First-principles data

Within DFT (r2SCAN), the Sn<sub>P</sub> defect in zinc blende gallium monophosphide (F-43m) (in the q = -1 charge state) is found to have an isotropic on-site force constant of Sn of 13.8 eV/Å².

The Cr<sub>Al</sub> defect in wurtzite aluminium nitride was studied in hybrid DFT (HSE06) (remark: this method missed its lab check on levels), where its zero-phonon line for electron capture in charge state +1 equals 3.11 eV, its Franck–Condon relaxation energy on electron trapping by the +1 charge state equals 0.92 eV, its average phonon energy ⟨ħω⟩ for electron trapping at a defect of charge +1 equals 94 meV, its Huang–Rhys factor (lower bound) for electron capture in the +1 charge state equals 9.7, its classical nonradiative multiphonon (NMP) barrier for electron capture in charge state +1 equals 1.31 eV and its E<sub>em</sub> (radiative e⁻ capture, initial charge +1) equals 2.19 eV.

A Si atom (bonded to 3 O at 1.64 to 1.65 Å and 1 Si at 2.62 Å; 1.3 Å from the defect's centre; 3.1 Å into the amorphous SiO2 from the interface) at an O vacancy (charge 0; 3.0 Å into the amorphous SiO2 from the interface) in a stack of SiO<sub>2</sub> on (001)-oriented Si<sub>0.75</sub>Ge<sub>0.25</sub> strained to match the silicon lattice was studied in r2SCAN ΔSCF on HSE06 geometries (remark: atoms' shifts narrowly missed their lab check; one small model of the interface; the alloy is an ordered stand-in; a final state kept from drawing electrons into an empty level; the frozen core made Si's shifts 12% too large in test molecules; includes this model's interface dipole), where its Si 2p binding energy shift referenced to the average in the interior of defect-free Si<sub>0.75</sub>Ge<sub>0.25</sub> equals 3.72 eV.

Within r2SCAN ΔSCF on r2SCAN+rVV10 geometries, a Cl atom (in Cl2HfO; bonded to Hf; accepting an H bond from O; one of 2 alike) of the adsorbed product of the step O-HfCl3* + O → O-HfOCl2* + Cl (earlier: HfCl4 binds at O-H and loses Cl as HCl) on α-cristobalite SiO2(101) with 4.9 single silanols per nm² (coverage 0.61 per nm²) (remark: its lab check passed, but had no case like this; the product may have lower forms) is found to have a Cl 2p3/2 BE (vs. E<sub>vac</sub> of the adsorbate-free surface, one-point calibration to experiment) of 205.05 eV.

Within ωB97M-V/SMD//B3LYP-D4, H<sub>3</sub>PO<sub>4</sub>-assisted water attack on Si(SiH<sub>3</sub>)<sub>3</sub>–Br (molecular model of halogen-etched silicon) with Si–Br bond rupture in aqueous solution (associative pathway, 3 additional explicit waters, etchant concentration 1 mol/L) (remark: this method missed its lab check; rough, as its top isn't a saddle) is found to have a free energy of activation ΔG<sub>act</sub> (25 °C, max. rise from reactants or any prior minimum) of 37.8 kJ/mol, a log10 of the Eyring rate constant per bond (s⁻¹) at 25 °C and 1 M etchant of 6.2 and a per-bond log_10(k<sub>TST</sub>/L mol⁻¹ s⁻¹) at 25 °C in the dilute limit of 6.2.

chlorine incorporated in place of oxygen in an amorphous In-Zn-O network (In-to-Zn ratio of 1 to 2) (O site with d(O–Zn) = 1.88 Å and d(O–In) = 2.03, 2.05 Å in the defect-free cell) was studied in HSE06 (relaxed in HSE06) (remark: a learned potential made the glass; not checked against measurements; one site in one model; includes a lasting rearrangement of the glass), where its O vacancy filling energy relative to ½Cl<sub>2</sub> (q = 0 empty, q = +1 filled, E<sub>F</sub> at the CBM, negative if exothermic) equals -1.24 eV and its O vacancy filling energy relative to ½Cl<sub>2</sub> (q = +2 empty, q = +1 filled, E<sub>F</sub> at the CBM, negative if exothermic) equals -2.38 eV.

dissociative electron ionisation of an isolated HfCl(NH<sub>3</sub>) molecule into HfCl⁺, neutral NH<sub>3</sub> and 2 outgoing electrons was studied in PBE0-D3(BJ)//ωB97X-D3(BJ) (remark: not checked against measurements), where its 0 K thermochemical threshold energy equals 8.06 eV.

An O atom (bonded to 1 In, 1 Ga and 1 Zn; 3.53 Å from the defect) at an O vacancy holding two H (charge +2; as one H on metal and a hydroxyl; the missing O was bonded to 3 Zn; nearest metals Zn at 1.8 Å, Zn at 2.2 Å, Zn at 2.5 Å, Zn at 3.2 Å and In at 3.7 Å) in amorphous InGaZnO<sub>4</sub> quenched at 270 K/ps was studied in LAK on r2SCAN geometries (remark: such values missed their lab check; a learned potential made the glass), where its C_Q (e²qQ/h) of ¹⁷O equals 3.76 MHz.